First-principles data

InSb:Se (F-43m, N_Se = 2.3×10²⁰ cm⁻³, 1.56% of Sb sites), non-SOC calculation, ordered array of charge-neutral dopants, undoped r2SCAN+rVV10 cell parameters by LAK on r²SCAN geometries (remark: not checked against measurements; the band is ill-defined at some k-points) → zone-folding-corrected Fermi velocity ratio vF(doped)/vF(undoped band) 0.99, unfolded spectral weight at the Fermi level 95 %, site-projected band weight on Se (Fermi surface) 1.2 %, pre-doping band weight on the replaced atom at EF 0.8 %